compound	symmetry	case	functional	remark	result
ordered Mg0.5Zn0.5SiO3	Cm, monoclinic	+0.5% (100) biaxial strain	PET-OMAD-S (machine-learned potential)	-	energy relative to the unstrained cell 0.487 meV/atom; mean in-plane stress, positive in tension 1.482 GPa
Ta4Mo2RuCo	R-3m, rhombohedral	+1% (0001) biaxial strain	MACE-MPA-0 (machine-learned potential)	-	energy relative to the unstrained cell 4.155 meV/atom; mean in-plane stress, positive in tension 4.129 GPa
AgCuTa2O6	R32, rhombohedral	+1% uniaxial deformation along [0001], cell otherwise fixed	PBEsol	-	energy relative to the unstrained cell 0.819 meV/atom; uniaxial stress, positive in tension 2.796 GPa
ordered ZnS0.5Te0.5	R3m, rhombohedral	-0.8% (0001) biaxial strain	PET-OMAD-S (machine-learned potential)	-	energy relative to the unstrained cell 1.149 meV/atom; mean in-plane stress, positive in tension -0.933 GPa
Pt4AgCuIn2	P4/mmm	-1.5% uniaxial strain along [110]	MACE-MPA-0 (machine-learned potential)	-	energy relative to the unstrained cell 1.966 meV/atom; uniaxial stress, positive in tension -2.636 GPa
δ′-dititanium nitride	I4_1/amd, tetragonal	+1.5% (001) biaxial strain	PET-OMat-S (machine-learned potential)	-	energy relative to the unstrained cell 7.851 meV/atom; mean in-plane stress, positive in tension 6.246 GPa
BiSbSTe2	-	sheet, +1.5% biaxial strain in its plane	MACE-MPA-0+D3(BJ) (machine-learned potential)	-	energy relative to the unstrained cell 2.748 meV/atom; mean in-plane stress, positive in tension 0.931 N/m
Ru3NiSi4	Pm, monoclinic	-3.6% equibiaxial strain in (100), other strain components zero	PBEsol	doubtful	energy relative to the unstrained cell 57.93 meV/atom
ordered Hf0.25Ti0.75O2	C2/m, monoclinic	+2% (100) biaxial strain	PET-MAD-S 1.6 (machine-learned potential)	-	energy relative to the unstrained cell 9.008 meV/atom; mean in-plane stress, positive in tension 6.589 GPa
14H-SiC	P3m1	+0.8% uniaxial strain along [1-100]	r2SCAN	-	energy relative to the unstrained cell 0.977 meV/atom; uniaxial stress, positive in tension 3.946 GPa
wurtzite lithium fluoride	P6_3mc, hexagonal	+2% (11-20) biaxial strain	CHGNet 0.3.0 (machine-learned potential)	-	energy relative to the unstrained cell 1.228 meV/atom; mean in-plane stress, positive in tension 0.982 GPa
HfZrNbN3	Imm2	+1.6% biaxial strain in the (001) plane	PET-OMAD-S (machine-learned potential)	-	energy relative to the unstrained cell 8.626 meV/atom; mean in-plane stress, positive in tension 7.460 GPa
ordered CuIn0.5Al0.5O2	P-3m1, trigonal	+1% (10-10) biaxial strain	PBEsol	-	energy relative to the unstrained cell 2.432 meV/atom; mean in-plane stress, positive in tension 3.283 GPa
FeNiB	Fmmm, orthorhombic	+3% [001] uniaxial strain	MACE-MPA-0 (machine-learned potential)	-	energy relative to the unstrained cell 6.887 meV/atom; uniaxial stress, positive in tension 7.660 GPa
Cd2Zn2S3Se	P3m1	+1% uniaxial strain along [0001]	PBEsol	-	energy relative to the unstrained cell 0.589 meV/atom; uniaxial stress, positive in tension 0.938 GPa
L12 Fe3Ge	-	-1.5% [110] uniaxial strain	PET-OMat-S (machine-learned potential)	-	energy relative to the unstrained cell 1.677 meV/atom; uniaxial stress, positive in tension -3.104 GPa
cubic SrTiO3	Pm-3m	+1% uniaxial strain along [001]	PET-OMat-S (machine-learned potential)	-	energy relative to the unstrained cell 0.959 meV/atom; uniaxial stress, positive in tension 2.483 GPa
SnSeTe	-	sheet, in-plane εxx = εyy = +2.4%	MACE-MPA-0 (machine-learned potential)	-	energy relative to the unstrained cell 9.354 meV/atom; mean in-plane stress, positive in tension 1.266 N/m
iron sulfarsenide	P2_1/c, monoclinic	[100], [010] shear strain component = +4.5%	WC	-	energy relative to the unstrained cell 12.43 meV/atom; shear stress 6.224 GPa
ordered W0.75Mo0.25S1.5Se0.5	P3m1, trigonal	+1.5% [11-20] uniaxial strain	MACE-MPA-0+D3(BJ) (machine-learned potential)	-	energy relative to the unstrained cell 2.896 meV/atom; uniaxial stress, positive in tension 3.301 GPa
ordered Cd0.75Zn0.25S0.25Se0.75	Pm, monoclinic	+2.4% (001) biaxial strain	Stillinger-Weber (force field)	-	energy relative to the unstrained cell 10.42 meV/atom; mean in-plane stress, positive in tension 2.660 GPa
ordered Ta0.5Nb0.5As0.5P0.5	Imm2, orthorhombic	-1% (001) biaxial strain	PET-MAD-S 1.6 (machine-learned potential)	-	energy relative to the unstrained cell 3.357 meV/atom; mean in-plane stress, positive in tension -3.266 GPa
silicon dioxide	P6_522, hexagonal	+1.5% [0001] uniaxial strain	BKS (force field)	-	energy relative to the unstrained cell 1.141 meV/atom; uniaxial stress, positive in tension 1.384 GPa
HfSnGe2O8	Cmm2, orthorhombic	+2.4% equibiaxial strain in (010), other strain components zero	SevenNet-l3i5 (machine-learned potential)	-	energy relative to the unstrained cell 20.73 meV/atom; mean in-plane stress, positive in tension 11.62 GPa
2H-barium manganite	P6_3/mmc, hexagonal	-2% (10-10) biaxial strain	SevenNet-0 (machine-learned potential)	not the ground state	energy relative to the unstrained cell 6.154 meV/atom; mean in-plane stress, positive in tension -3.511 GPa
cesium tetrachlorochromate(II)	I4/mmm, tetragonal	+2% equibiaxial strain in (001), other strain components zero	SevenNet-l3i5 (machine-learned potential)	-	energy relative to the unstrained cell 2.929 meV/atom; mean in-plane stress, positive in tension 0.695 GPa
WSTe	P-6m2, hexagonal	+2% [1-100] uniaxial strain	PET-OMat-S+D3(BJ) (machine-learned potential)	-	energy relative to the unstrained cell 4.380 meV/atom; uniaxial stress, positive in tension 3.304 GPa
L12 NiPt3	-	-1.2% (110) biaxial strain	MACE-MPA-0 (machine-learned potential)	-	energy relative to the unstrained cell 4.490 meV/atom; mean in-plane stress, positive in tension -4.057 GPa
Ba3ZrTi2O9	P4/mmm, tetragonal	[100], [001] shear strain component = +1.5%	r2SCAN	-	energy relative to the unstrained cell 1.072 meV/atom; shear stress 1.700 GPa
Ga2TeSe	-	sheet, -1% uniaxial strain along a shortest lattice vector	PET-OMat-S (machine-learned potential)	-	energy relative to the unstrained cell 0.652 meV/atom; uniaxial stress, positive in tension -0.616 N/m
CrNbF6	I4/mmm, tetragonal	+1.5% (001) biaxial strain	MACE-MPA-0+D3(BJ) (machine-learned potential)	-	energy relative to the unstrained cell 5.482 meV/atom; mean in-plane stress, positive in tension 3.112 GPa
Ga2AlBAs4	P3m1, trigonal	-4.5% uniaxial deformation along [1-100], cell otherwise fixed	r2SCAN+D3(BJ)	-	energy relative to the unstrained cell 21.10 meV/atom; uniaxial stress, positive in tension -7.658 GPa